First-principles data

Calculations on Mo3Si on Si(001), with segregated Ge with r2SCAN yield an interfacial energy σ of 1.38 J/m^2.
Calculations on CaAgAs (10-10) (P-62m) on an As2Te3 (001) (C2/m) substrate with r²SCAN+rVV10 with HSE06 band edges yield a valence-band edge of CaAgAs above that of As2Te3 of 0.71 eV.
With r²SCAN+rVV10, we obtain for Nb (110) (Im-3m) grown on Y3Al5O12 (110) (Ia-3d) a shortest interatomic distance across the interface of 1.98 Å.
Calculations on Fe in place of Al or Ga at the interface of AlN on GaN(0001) (2.85×10¹⁴ per cm²) with r2SCAN yield an E(Ga site, bulk GaN) − E(main interface site) of 0.07 eV, an energy on the Ga site in the fifth atomic layer of GaN relative to the main interface site of 0.07 eV, an energy relative to the main interface site (Ga site, third atomic layer of GaN) of 0.07 eV, a site energy w.r.t. the main interface site (substituting for Ga, 1st GaN atomic layer) of 0.05 eV, an E(Al site, 2nd AlN atomic layer) − E(main interface site) of 0.00 eV and an E(Al site, bulk AlN) − E(main interface site) of 0.00 eV.
With r²SCAN with HSE06 band edges, we obtain for the amorphous ZrO2–crystalline Ni3W interface, with 7 interfacial O atoms per nm² (remark: a learned potential made the glass; doubtful) a hole injection barrier of 3.107 eV.
Calculations on ZnGeN2 (100) (Pna2_1) grown on ScAlN2 (010) (Pmc2_1) [wurtzite (10-10)] with r²SCAN+rVV10 yield a work of separation of 3.83 J/m^2, a shortest interatomic distance across the interface of 1.92 Å and an interfacial dipole shift of 2.74 eV.
Calculations on RhTl on amorphous HfSiO4 with r2SCAN (remark: a learned potential made the glass; this method failed a lab check: effective work function on HfO₂) yield a metal gate effective work function of 4.112 eV.
With HSE06 + SOC, we obtain for the In0.8125Ga0.1875P/In0.5Ga0.5As interface on a (110) InP substrate a conduction-band edge of In0.5Ga0.5As above that of In0.8125Ga0.1875P of -0.264 eV, a valence-band edge of In0.8125Ga0.1875P above that of In0.5Ga0.5As of -0.402 eV, a calculated band gap of In0.8125Ga0.1875P of 1.310 eV and a calculated band gap of In0.5Ga0.5As of 0.644 eV.
Calculations on Ru (10-10) (P6_3/mmc) grown on PbS (100) (Fm-3m) with r²SCAN+rVV10 yield a shortest interatomic distance across the interface of 2.32 Å and an interfacial dipole shift of 0.60 eV.
Calculations on the InTe (111) (Fm-3m)/MoS2 (0001) (P6_3/mmc) interface with r²SCAN+rVV10 with HSE06 band edges (remark: this method failed a lab check: a barrier's change between two metals on one substrate) yield an electron injection barrier of 0.36 eV and a hole injection barrier of 1.08 eV.
Calculations on monolayer GaTe on HfTe2 with r²SCAN+rVV10 yield an unrelaxed work of separation W_sep of 0.243 J/m^2, a height of the monolayer above the substrate surface of 3.607 Å, a work function Φ of the contact of 4.885 eV and an E_vac(with sheet) − E_vac(without sheet) of -0.108 eV.
With r²SCAN+rVV10 with HSE06 band edges, we obtain for the PdTe2 (0001) (P-3m1)/Na3Sb (0001) (P6_3/mmc) interface (remark: this method failed a lab check: a barrier's change between two metals on one substrate) an electron injection barrier of 0.81 eV and a hole injection barrier of 0.08 eV.